Calculated properties

At the r2SCAN+rVV10 level, a neutral Te atom on Si's site in clean Si(001)-2×1 at an in-plane strain of −3.0% (surface cell area 2.22 nm²) (remark: includes a rearrangement of the surface) shows a mean bond distance from Te in the top atomic layer to neighbouring host atoms of 2.64 Å, a d̄(Te–host), third layer, under-row site of 2.58 Å and a mean Te–host bond length at a layer-4 site under a dimer row of 2.76 Å.

According to LDA, cation-anion co-doped ZrO$_2$ (Y on 6.25% of metal sites, H on 3.12% of anion sites) in the antipolar orthorhombic Pbca phase (stress-free, Zr$_{30}$Y$_2$O$_{62}$H$_2$ SQS supercell, one configuration) (remark: not checked against measurements) has a total energy relative to the ferroelectric orthorhombic phase (Pca21) of -9.8 meV per formula unit.

At the DD-RSH-CAM level, Y on Al's site in rhombohedral LaAlO3 in R-3c shows a d$_{min}$(Y–O), q = +1 of 2.10 Å, an yttrium displacement from the lattice site in the +1 charge state of 0.05 Å, a d$_{min}$(Y–O), q = 0 of 2.11 Å and an yttrium displacement from the lattice site in the 0 charge state of 0.00 Å.

According to r²SCAN, a-Ga-Zn-O (Ga:Zn = 1:1) containing an O_i defect (remark: a learned potential made the glass; not checked against measurements; a lower hop is often missed) has a standard deviation over sites of the lowest single-hop barrier (charge -2, the spare oxide ion moves on) of 0.35 eV.

At the PBEsol (partly with r2SCAN force constants) + T-matrix and Boltzmann transport level, a substitutional vanadium impurity at the Ga site in β-Ga$_2$O$_3$ (octahedral Ga position, defect charge +2, N$_{defect}$ = 1 x 10^20 cm^-3, carrier scattering of phonons omitted) (remark: the same calculation in r2SCAN missed its lab check on dopants that give free carriers; the defect's scattering is probably a little low; the change in the bonds probably reaches beyond the atoms calculated; the longest shear waves are probably too slow) shows an average phonon-defect scattering rate at 1 THz due to force-constant changes only of 1.1 ns⁻¹.

According to transition-state theory on RPBE with PBEsol's prefactor, a single Co adatom on the Ru(0001) surface whose outermost layer is one-quarter Pb (remark: not checked against measurements; the adatom is metastable, as it's lower once it enters or rearranges the surface; the added element's arrangement is assumed) has a jump rate per path along the easiest diffusion direction at 25 °C of 0.0041 s⁻¹, a jump rate per path along the easiest diffusion direction at 100 °C of 4.8 s⁻¹, a jump rate per path along the easiest diffusion direction at 250 °C of 15000 s⁻¹ and a jump rate per path along the easiest diffusion direction at 400 °C of 1.3e+06 s⁻¹.

According to r2SCAN+rVV10, the reaction GeCl3* + H* → GeCl2* + HCl(g) (elimination from an adsorbed fragment; the group's Cl leaves with the other site's H) at two bonded surface atoms (Si-GeCl3 and Si-H) on otherwise H-covered Si(110) (1.25 nm² cell) (remark: the saddle may be that of another motion) has a TS bond length of the new Cl-H bond of 1.35 Å, a TS bond length of the scissile Ge-Cl bond of 3.88 Å and a TS bond length of the scissile Si-H bond of 2.19 Å.

At the r2SCAN ΔSCF on r2SCAN+rVV10 geometries level, a C atom (bonded to 3 H and N; one of 8 alike) of intact adsorbed Sn(NMe2)4 on bare (010) surface of NiSi (space group Pnma, b < a and b < c) (at a coverage of 0.44/nm²) (remark: its lab check passed, but had no case like this; the thin slab distorts; the surface is metastable, as it has a lower form; at best metastable, as a reacted form is lower; a charge-transfer final state, so the main line may lie higher) shows a C 1s BE (vs. E$_F$, one-point calibration to experiment) of 285.18 eV.

According to binary-encounter-Bethe (BEB) theory on G0W0 levels//ωB97X-D3(BJ), gaseous AlH3(NMe3) (name: trihydrido(trimethylamine)aluminium) (remark: not checked against measurements) has an energy of the electron-impact ionisation cross-section maximum of 68 eV.

According to HSE06 at r2SCAN's lattice, a complex of a substitutional Fe impurity at the Ga site and a N self-interstitial in wurtzite GaN (charge 0, Cs symmetry, local vibrational mode: the highest of 4, mainly a stretch of N-N) has an ω$_{harm}$ of 1351 1/cm.

At the HSE06 level, a complex of Si on the C site and an interstitial H atom in 4H-SiC in P6$_3$mc (lowest-energy configuration for each charge state) (remark: not checked against measurements) shows a ΔE^f (q = +1, E$_F$ = E$_v$, hydrostatic, ΔV/V$_0$ = -1.5%) of 344 meV, a ΔE^f (q = +1, E$_F$ = E$_v$, hydrostatic, ΔV/V$_0$ = +1.5%) of -336 meV, an E$_{form}$(ε$_{biax}$ = -2%) − E$_{form}$(ε$_{biax}$ = 0), (001) plane, q = +1, E$_F$ = E$_V$ of 879 meV, an E$_{form}$(ε$_{biax}$ = +2%) − E$_{form}$(ε$_{biax}$ = 0), (001) plane, q = +1, E$_F$ = E$_V$ of -684 meV, a change in defect formation energy at -1% strain under uniaxial stress along [100] for charge state +1, most favorable orientation, Fermi level at the VBM of 220 meV and a change in defect formation energy at +1% strain under uniaxial stress along [100] for charge state +1, most favorable orientation, Fermi level at the VBM of -122 meV.

At the r²SCAN level, an O atom (bonded to 1 In and 3 Zn; 3.21 Å from the defect) at an O vacancy holding two H (charge +2; as one H on metal and a hydroxyl; the missing O was bonded to 4 Zn; nearest metals Zn at 1.9 Å, Zn at 2.0 Å, Zn at 2.2 Å, Zn at 2.4 Å and Zn at 2.7 Å) in amorphous ternary oxide containing indium and zinc in a mole ratio of 1 to 5 (remark: such values missed their lab check; a learned potential made the glass) shows a ¹⁷O quadrupolar coupling constant C_Q of -1.78 MHz and an asymmetry parameter of the nuclear quadrupole interaction of 0.61.